First-principles data

Within TM, Lu substituting for Pd ($\mathrm{Lu_{Pd}}$) (site 1 of 2) in D022 TaPd$_3$ (substitution level 1/27) is found to have a DOS near E$_F$ (about ±0.4 eV) of 0.458 states/eV per atom.